According to PBE, neutral Li at an interstitial site ($\mathrm{Li_{i}}$) in HfO$_{8}$Sn$_{3}$ in P2/m (24-atom cell) has a largest atomic shift in the host crystal of 0.233 angstrom.